DFT results

Crystal	Symmetry	System	Theory	Seebeck coefficient at 600 K (doping 1e+18 per cm³) [μV/K]	Seebeck coefficient at 600 K (doping 1e+19 per cm³) [μV/K]	Seebeck coefficient at 600 K (doping 1e+20 per cm³) [μV/K]	Seebeck coefficient at 600 K (doping 1e+21 per cm³) [μV/K]
cubic Ba2H6Os	Fm-3m	electrons	r²SCAN+SOC	-759	-560	-362	-160